| Compound | Space group | System | Method | Total magnetic moment per atom [μB per atom] |
|---|---|---|---|---|
| trigonal Fe5Pb | P-3m1, #164 | in the Fe5Ge lattice | BEEF-vdW | 1.85 |